DFT results

Within DFT-PBEsol, the (11-20) surface of AlZnAsSe in R3m (4.0 Å film) is found to have a valence band maximum below the vacuum level of 5.76 eV.
The (110) surface of SrCaSi in F-43m (5.2 Å film) was studied in DFT-PBEsol, where its valence band maximum below the vacuum level equals 2.87 eV.
The (0 1 0) surface of CuYSrS<sub>3</sub> in P2<sub>1</sub>/m (3.9 Å film) was studied in DFT-r2SCAN, where its valence band maximum below the vacuum level equals 4.94 eV.
Within TASK, the (100) surface of Y2Sc5N7 in C2/m (10.2 Å film) is found to have a valence band maximum below the vacuum level of 2.43 eV.
Within DFT-PBEsol, the (0 1 0) surface of ordered CdS<sub>0.2</sub>Te<sub>0.8</sub> in Cm (9.0 Å film) is found to have a valence band maximum below the vacuum level of 5.40 eV.
A (010) film of SrSn2Se3 (about 11 Å thick (on the ordered crystal's own axes), with Te for the outermost Se) was studied in DFT-PBEsol, where its valence band maximum below the vacuum level equals 4.51 eV.
A nanosheet of Sn<sub>3</sub>Zr<sub>2</sub>Se<sub>10</sub> in C2/m (2 layers) was studied in r²SCAN+D3(BJ), where its valence band maximum below the vacuum level equals 6.20 eV.
A nanosheet of InCl<sub>3</sub> was studied in HSE03, where its valence band maximum below the vacuum level equals 9.01 eV.